VIrGe [P4̄2m, no. 111], in the unit cell of TaIrGe by BLYP → density of states within about 0.4 eV of the Fermi energy 0.528 states/eV per atom
VCo₃ [P6₃/mmc, no. 194], biaxially strained by -3% in the (0001) plane by HSE (remark: doubtful: the average over energy may be far from the value at the Fermi level itself, and can even change the other way) → density of states within about 0.4 eV of the Fermi energy 0.337 states/eV per atom
Nb₆Ti₇ [R3̄m, no. 166] by GGA-PBEsol → density of states within about 0.4 eV of the Fermi energy 1.494 states/eV per atom
Co₃Zn₂B₂ [Cmmm, no. 65], spins antiparallel between neighbouring (100) planes by r²SCAN → density of states within about 0.4 eV of the Fermi energy 0.399 states/eV per atom, maximum site-projected spin moment 1.602 μ_B
Sc₅Ge₃ [P6₃/mcm, no. 193], biaxially strained by +1.5% in the (0001) plane by DFT-LDA (remark: doubtful: the average over energy may be far from the value at the Fermi level itself, and can even change the other way) → density of states within about 0.4 eV of the Fermi energy 0.757 states/eV per atom
TaRh2 [I41/amd] by GGA-PBEsol → density of states within about 0.4 eV of the Fermi energy 0.577 states/eV per atom, E − E(Pnma) -22.20 meV per atom
Ir3NiSi2 [I-42d] by vdW-DF-cx → density of states within about 0.4 eV of the Fermi energy 0.643 states/eV per atom
Mo₂ReSnS₈ [Pm, no. 6] by HSE06+D3(BJ) → density of states within about 0.4 eV of the Fermi energy 0.206 states/eV per atom
IrPtRh₄Ni₂Al₈ [Imm2, no. 44], uniaxial strain ∥ [001]: -1.5% by BLYP → density of states within about 0.4 eV of the Fermi energy 0.469 states/eV per atom
CuAgN₂C₂O₂ [P1̄, no. 2], ordering with P1̄ symmetry, 0% of pairs unlike by r2SCAN+D3(BJ) → density of states within about 0.4 eV of the Fermi energy 0.225 states/eV per atom
BaAu₂VSe₄ [I222, no. 23], spins antiparallel between neighbouring (001) planes by r²SCAN → density of states within about 0.4 eV of the Fermi energy 0.255 states/eV per atom, maximum site-projected spin moment 1.173 μ_B
W₃Ti₂Si₂C₇ [R3m, no. 160] by optB88-vdW (remark: doubtful: the average over energy may be far from the value at the Fermi level itself, and can even change the other way) → density of states within about 0.4 eV of the Fermi energy 0.411 states/eV per atom